We ran PBEsol + Landauer transport on Sn at the Σ9 (221)[1-10] symmetric tilt grain boundary in fcc Rh (substituting for Rh, 1.15 solute atoms per nm²) (remark: the same calculation in r2SCAN missed its lab check on pure metals' clean boundaries; may not be converged) and found that its excess specific resistance relative to the clean boundary is 0.054 fΩ m², its RA product is 0.461 fΩ m², its mean probability of electron backscattering at the interface is 50.9 % and its G/A (Landauer) is 1.103 ×10¹⁵ S/m².
When the gas-phase adduct of AlF₃ with Si₂Cl₆ preceding the silylation step that forms Al(SiCl₃)F₂ and SiCl₃F (calculated as a singlet) is calculated with ωB97X-D3(BJ), the S_rel (298 K, 1 bar, separated reactants as zero) is -151.2 J/(mol K), the length of the additional Al-Cl bond between the two reactants is 2.39 Å, the bond order (Mayer) of the additional Al···Cl bonding interaction between the reactants is 0.47 and the net Hirshfeld charge on the first reactant moiety is -0.28 e.
We ran HSE06 ΔSCF on r2SCAN+rVV10 geometries on a surface Zn atom (bonded to 3 O, and to C of the adsorbate; 1.0 Å below the adsorbate-free surface's top heavy atom) beside reacted GaEt3 (split into C4H10Ga (on O) and C2H5 (on Zn)) on hydroxylated wurtzite ZnO(0001) with a bridging OH density of 5.6 × 10¹⁴ cm⁻² (coverage 0.92 × 10¹⁴ cm⁻²) (remark: its lab check passed, but had no case like this; the slab has an unscreened polarization field; the slab's own field lowers the top's lines by roughly 0.2 eV against the substrate's; other products may be lower) and found that its zinc 2p3/2 core-electron binding energy shift (ΔCEBE) from the same level in the substrate is -0.17 eV.
When the Sn_Ge-P_Ge complex in Ge (at the measured lattice, charge +1, atom: P with 3 Ge at 2.41 Å and 1 Sn at 2.56 Å, part of the defect) is calculated with DFT-r2SCAN, the ground-state Bader charge of P is -0.66 e.
We ran r2SCAN + T-matrix and Boltzmann transport on the point defect Au_Ga in GaAs (neutral defect with 2 unpaired electrons, concentration 1 × 10²⁰ cm⁻³) (remark: this method missed its lab check; leaves out scattering by the defect's spin or reorientation; rough, as its electronic state depends on the k-points; sensitive to a small gap between the defect's levels) and found that its phonon thermal conductivity at 300 K with mean free paths limited to 20 nm by boundary scattering is 5.13 W m-1 K-1, its phonon thermal conductivity at 300 K with mean free paths limited to 100 nm by boundary scattering is 8.84 W m-1 K-1 and its phonon thermal conductivity at 300 K with mean free paths limited to 1000 nm by boundary scattering is 12.5 W m-1 K-1.
When an O atom (bonded to 4 In at 2.11 to 2.36 Å) in In-Zn-O in the amorphous phase (In:Zn at. ratio 5:1) (melt-quench model no. 3, without defects) is calculated with DFT-r2SCAN (remark: such values missed their lab check; a learned potential made the glass), the ¹⁷O quadrupole coupling constant (C_Q) is 1.94 MHz and the EFG tensor asymmetry is 0.23.
When an O atom (bonded to 1 Ga and 3 Zn; 2.94 Å from the defect) at an O vacancy holding two H (charge +2; as one H on metal and a hydroxyl; the missing O was bonded to 1 Ga and 3 Zn; nearest metals Zn at 1.7 Å, Zn at 2.0 Å, Zn at 2.9 Å, Ga at 3.0 Å and Zn at 3.1 Å) in Ga-Zn-O in the amorphous phase (Ga:Zn at. ratio 1:2) is calculated with LAK on r2SCAN geometries (remark: such values missed their lab check; a learned potential made the glass; includes a lasting rearrangement of the glass), the ¹⁷O quadrupole coupling constant (C_Q) is 4.19 MHz.
When the reaction Pt(CH3)3(Cp)* → Pt(cyclo[CCHCHCHCH])(CH3)3* + H* on Si-terminated PtSi(011) (axes b < a < c) precovered with 17.7 Pt per nm² (surface cell area 1.58 nm²) is calculated with optB88-vdW//rev-vdW-DF2 (remark: the same calculation in rev-vdW-DF2 missed its lab check on clean surfaces' barriers; the surface itself rearranges; the clean surface was searched harder than the layer; it binds differently on the clean surface), the transition-state destabilization relative to the clean surface, both energies referenced to the gas (positive = less stable) is -0.83 eV.
We ran r2SCAN on PBEsol geometries on random substitution of copper by niobium in cubic Cu (#225) (concentration of 5.8 per 100 host sites) and found that its density of states at the Fermi level is 0.39 states/(eV atom).
We ran r2SCAN+rVV10 on a wurtzite Al₀.₆₇Sc₀.₃₃N (0001) film on a Pt(111) bottom contact and under an Au(111) top contact, electrodes shorted (8 cation planes thick, ordered alloy with zigzag chains of the rarer cation, fcc Pt and fcc Au strained to fit the film, abrupt single-domain model, polarized toward the top interface, planes counted from the interface that the polarization points away from) (remark: not checked against measurements) and found that its polar cation–anion off-centring along the film normal in cation layer 7 is 0.48 Å and its polar cation–anion off-centring along the film normal in cation layer 8 is 0.54 Å.
When the P_Si-La_Hf complex in zircon-type HfSiO₄ (charge +1, spin 1/2, about C2v symmetry, nucleus: P with 4 O at 1.53 to 1.54 Å, part of the defect, 5.31 Å from the atom with the most spin) is calculated with DD-PBE0 on HSE06 geometries, the Voronoi atomic spin population ρ is 0.000 electrons.
When an O atom (bonded to 3 Ga; 3.58 Å from the defect) at an O vacancy holding one H (charge +1; as H on metal; the missing O was bonded to 3 Ga; nearest metals Ga at 1.9 Å, Ga at 2.2 Å, Ga at 2.5 Å, Ga at 3.4 Å and Ga at 3.4 Å) in In-Ga-O in the amorphous phase (In:Ga at. ratio 1:5) is calculated with DFT-r2SCAN (remark: such values missed their lab check; a learned potential made the glass; includes a lasting rearrangement of the glass), the ¹⁷O quadrupole coupling constant (C_Q) is 4.40 MHz and the EFG tensor asymmetry is 0.20.
When the Cuᵢ-La_Al complex in corundum (Al₂O₃) (charge +3, spin 1, about C1 symmetry, nucleus: O with 1 Cu at 1.92 Å and 4 Al at 1.93 to 2.14 Å, 1.92 Å from the atom with the most spin) is calculated with DD-PBE0 on HSE06 geometries (remark: the sign means little, as η is near 1), the ¹⁷O C_Q is -3.34 MHz.
When aqueous [Ge(H2PO4)2(OH)3]⁻ (trigonal bipyramidal, singlet, ligand bound by 2 phosphoryl O, protonated at phosphoryl O ×4; ligand, in any protonation state: phosphate) is calculated with ωB97M-V/SMD//B3LYP-D4 with no outer waters, the minimum Ge–O(phosphoryl) Wiberg bond order is 0.48, the max WBI(Ge–O_phosphoryl) to the ligand is 0.49, the lowest Ge–hydroxide bond order (Wiberg) is 0.70 and the greatest Wiberg bond index from Ge to a hydroxido ligand is 0.77.
When (Mg, W) co-doped monoclinic ZrO₂ (P21/c) with 6.25% Mg and 6.25% W on the cation sites (zero pressure, one Zr₂₈Mg₂W₂O₆₄ SQS) is calculated with DFT-PBEsol (remark: not checked against measurements), the smallest pseudocubic lattice constant is 5.110 Å, the intermediate pseudo-cubic cell parameter is 5.186 Å and the longest pseudocubic lattice constant is 5.279 Å.
When CoCp2 adsorbed on aminated monoclinic HfO2(001), with 3.8 bridging NH2 and 3.8 bridging OH per nm² (molecular adsorption, coverage 0.95 nm⁻²) is calculated with r2SCAN+rVV10 (remark: the surface is metastable, as it has a lower form), the net charge of the adsorbed species by Bader partitioning is 0.00 e, the vacuum energy level shift on adsorption is -0.21 eV and the size of the Hirshfeld-partitioned spin moment on the adsorbed species is 0.97 μ_B.
When a Zn atom (bonded to 4 O; 3.54 Å from the defect) at interstitial H (charge +1; as a hydroxyl; nearest metals Zn at 2.3 Å, Ga at 2.4 Å, Ga at 2.9 Å, Zn at 3.0 Å and Ga at 3.1 Å) in Ga-Zn-O in the amorphous phase (Ga:Zn at. ratio 2:1) is calculated with DFT-r2SCAN (remark: such values missed their lab check; a learned potential made the glass; includes a lasting rearrangement of the glass), the ⁶⁷Zn quadrupolar coupling constant C_Q is 38.5 MHz and the EFG tensor asymmetry is 0.30.
We ran DFT-r2SCAN on a free-standing 5.12 nm thick (111) film of Ir (Fm-3m) (23 atomic layers) (remark: not checked against measurements) and found that its energy per atom relative to the bulk crystal at 0 K is 0.088 eV per atom and its surface excess energy based on nominal area at 0 K is 2.51 J/m².
When the point defect Fᵢ in GaP (q = -1) is calculated with HSE06 (partly with r2SCAN force constants) + T-matrix (remark: not checked against measurements; the defect's scattering is probably a little low; a charged defect's resonance can depend on the cell's size), the lowest phonon resonance frequency (sharp or broad resonance) in the scattering phase shifts is 2.3 THz.
We ran ωB97M-V/SMD//B3LYP-D4 with 12 explicit outer waters on the reaction [TiO(H₂O)₅]²⁺ + C₃H₆O₃ ⇌ [Ti(C₃H₅O₃)(OH)(H₂O)₃]²⁺ + 2 H₂O in aqueous solution (ligand, in any protonation state: L-lactate) (remark: not checked against measurements, and ωB97M-V/SMD's mean absolute error on binding constants is 2.5 log units) and found that its decadic logarithm of K_eq at 25 °C is 3.8 and its standard free energy of reaction (ΔG°_r, 25 °C) is -21.8 kJ mol⁻¹.
We ran DFT-r2SCAN on migration of zinc in the plane of the coincidence interface between Rh(111) and the N-terminated (111) face of TiN (domain-matched at 16:13 surface unit cells, 13.9° twist, TiN carrying strains of -0.4% and -0.4%) (remark: this method missed its lab check; an idealized interface) and found that its diffusion barrier of the Zn_RhV_Rh pair along [1̄01] is 1.58 eV and its diffusion barrier of the Zn_RhV_Rh pair along [12̄1] is 1.58 eV.
We ran DFT-r2SCAN on the point defect Fe_W in cubic WN (#221) and found that its partial charge on iron from Bader analysis is 0.97 e, its Fe magnetic moment is 2.94 μ_B, its relaxation volume is -2.4 Å³ and its shortest Fe-N interatomic distance is 2.05 Å.
We ran RPBE on r2SCAN geometries on one impact of a neutral 50 eV Ar atom on reorganized amorphous Si₃N₄ network with fluorine and NH present (incident at 55° from the normal, on a line that passes 0.90 Å from H 0.7 Å above the top and 0.89 Å from N at the top, slab at 0 K, at the moment of the greatest force on the projectile) (remark: not checked against measurements; one trajectory, not a mean; a learned potential made the glass) and found that its E_pot relative to the resting slab plus the isolated projectile is 14.44 eV.
We ran r2SCAN+rVV10 on a shorted capacitor of polar (Pca21) Hf0.5Zr0.5O2 (001) between Cu(111) electrodes (8 cation planes thick, ordered alloy, fcc Cu strained to fit the film, abrupt single-domain model, polarization counted from cubic fluorite) (remark: the same calculation in HSE06 missed its lab check) and found that its depth of the valence-band maximum below the electrode Fermi level (P toward the interface) is 1.88 eV.
We ran r2SCAN+rVV10 on a shorted capacitor of polar (Pca21) Hf0.5Zr0.5O2 (001) between Cr(110) electrodes (8 cation planes thick, ordered alloy, bcc Cr strained to fit the film, abrupt single-domain model, polarization counted from cubic fluorite, polarized from bottom to top, with one O moved from the film's outermost layer into the electrode at the top interface, one per 79 Å², neutral cell, planes counted from the interface that the polarization points away from) (remark: not checked against measurements; the electrode is strained by up to 5.4%) and found that its polar cation–anion off-centring along the film normal in cation layer 2 is 0.28 Å, its polar cation–anion off-centring along the film normal in cation layer 3 is 0.30 Å, its polar cation–anion off-centring along the film normal in cation layer 4 is 0.30 Å, its polar cation–anion off-centring along the film normal in cation layer 5 is 0.30 Å, its polar cation–anion off-centring along the film normal in cation layer 6 is 0.31 Å and its polar cation–anion off-centring along the film normal in cation layer 7 is 0.32 Å.
When gaseous C2F5CH2OH (name: 2,2,3,3,3-pentafluoro-1-propanol) is calculated with binary-encounter-Bethe (BEB) theory on G0W0 levels//ωB97X-D3(BJ) (remark: this method missed its lab check), the maximum total ionisation cross section by electron impact is 12.9 Å².
When the gas-phase ligand exchange Pt(acac)2 + Al(CH3)2Cl → Pt(acac)Cl + Al(acac)(CH3)2 (acac: acetylacetonate) is calculated with ωB97X-D3(BJ), the relative entropy ΔS of the singlet TS in step 1 of 2 at 298 K and 1 bar (separated reactants as zero) is -188.3 J/(mol K) and the zero-point energy contribution to the transition-state enthalpy relative to the separated reactants (singlet pathway, step 1 of 2) is 2.5 kJ mol⁻¹.
When the added Mo atom (originally bonded to 4 Mo) carrying 4 CO on Mo(110) surface with an adatom (1.75 nm² surface cell) is calculated with r2SCAN+rVV10 (remark: a state may be metastable), the shortest bond distance from the Mo atom to the surface is 2.71 Å and the remaining back-bond count of the Mo atom to the surface is 3.
When the P_Se-N_Se complex in 2H-WSe₂ (2H polytype, at the measured lattice, charge 0, C1 symmetry, local vibrational mode: the 7th highest of 7, mostly of atoms other than the defect's N and P, in a phonon gap) is calculated with DFT-r2SCAN (remark: its lab check passed, but had no case like this), the harmonic frequency ω is 164 1/cm.
We ran r2SCAN+rVV10 on the reaction In* + N2H4(g) → In(N2H4)* at a top In atom (originally bonded to 6 F) on InF3(01-12) (1.17 nm² cell) (remark: not checked against measurements) and found that its ligand uptake energy (negative = exothermic) is -1.53 eV.
When the V_N-Ge_Al complex in AlN (charge -1, spin 1/2, about Cs symmetry, nucleus: Al with 3 N at 1.92 to 1.96 Å, 2.77 Å from the atom with the most spin, mean of 2 alike) is calculated with PBEsol on HSE06 geometries (remark: this charge is never the stable one), the ²⁷Al C_Q is 5.31 MHz and the Voronoi atomic spin population ρ is 0.171 electrons.
When interstitial W in amorphous Ni₅₅W₄₅ (inserted into the largest voids, then relaxed, average over sites) is calculated with PBEsol on r2SCAN geometries (remark: the same calculation in r2SCAN missed its lab check; a learned potential made the glass; single hops understate the barrier to diffusion), the minimum single-hop barrier is 2.04 eV.